Within r2SCAN ΔSCF on r2SCAN+rVV10 geometries, a surface Ti atom (bonded to 7 Si, and to O of the adsorbate; level with the adsorbate-free surface's top heavy atom) beside intact adsorbed HCHO on clean (001)-oriented C54 TiSi2 surface (θ = 0.64 nm⁻²) (remark: its lab check passed, but had no case like this; the thin slab distorts; the surface is metastable, as it has a lower form) is found to have an E_B(Ti 2p3/2) − E_B(substrate Ti 2p3/2) of 0.58 eV, an initial-state contribution to the Ti 2p3/2 core-level shift relative to the substrate peak of 0.92 eV and a final-state component of the Ti 2p3/2 CLS (referenced to the substrate line) of -0.34 eV.
Within hybrid DFT (HSE06), a vanadium atom occupying a B lattice site in zinc blende BN (charge -1, spin 3/2, about C3v symmetry, nucleus: N with 3 B at 1.50 Å and 1 V at 1.85 Å, 1.85 Å from the atom with the most spin) is found to have a nitrogen-14 hyperfine interaction tensor eigenvalue closest to zero of -0.85 MHz, a ¹⁴N A-tensor eigenvalue of intermediate magnitude of -2.76 MHz, a ¹⁴N HFC tensor principal value of greatest magnitude of -2.76 MHz and a core polarisation term of the ¹⁴N isotropic HFCC of -0.13 MHz.
Within PBEsol on HSE06 geometries, La on Hf's site next to Ta on Hf's site in monoclinic HfO2 (P21/c) (charge +1, spin 1/2, about C1 symmetry, nucleus: Hf with 7 O at 2.02 to 2.49 Å, 2.04 Å from the atom with the most spin) is found to have a Voronoi spin population of the atom of -0.009 electrons.
Within ωB97M-V/SMD//B3LYP-D4 with no outer waters, [Ce(C3H6NO2)(H2O)7]2+ in water (capped square antiprismatic, doublet, ligand bound by 1 amine N and 1 carboxyl O; ligand, in any protonation state: L-alaninate) is found to have a WBI of the Ce–O bond to the ligand's carboxyl group of 0.44, a WBI of the Ce–N bond to the ligand's amino group of 0.34, a WBI_min(Ce–OH2) of 0.26 and a largest Ce–O(water) Wiberg bond index of 0.29.